| formula | symmetry | system | theory | share of κ_lat due to interband phonon tunnelling at room temperature (r2SCAN, Boltzmann equation, mass substitution on one element) [%] | 4-phonon to total scattering rate ratio τ_4ph⁻¹/τ_tot⁻¹ for heat-carrying modes with one element's mass rescaled (phonon BTE, r2SCAN, 300 K) [%] | mean free path Λ50 at which the normalized cumulative κ_lat reaches 0.5 (r²SCAN BTE, one element's mass modified, T = 300 K) [nm] | κph,a (300 K, r2SCAN BTE, modified mass for one atomic species) [W/(m·K)] | r2SCAN lattice thermal conductivity κ_lat in the b direction at room temperature from the Boltzmann transport equation with one element's mass altered [W/(m·K)] | κph ∥ c (300 K, phonon BTE, DFT-r2SCAN, modified mass for one element) [W/(m·K)] |
|---|---|---|---|---|---|---|---|---|---|
| cubic BAs | F-43m | temperature: 300, mass of: B, mass: 27.0 | Boltzmann equation in r2SCAN+rVV10, with B's mass set to 27 | 0.11 | 3.1 | 432.7 | 214.54 | 214.54 | 214.54 |